Calculated properties

compound, case, method, zero-point correction to the reaction energy (to the separated products) [eV]
otherwise H-covered Si(001)-2×1, "reaction Br* + H* → HBr(g) (recombinative desorption) at facing atoms of two dimer rows (Si-Br and Ge-H), 2.36 nm² cell", r²SCAN+rVV10, -0.07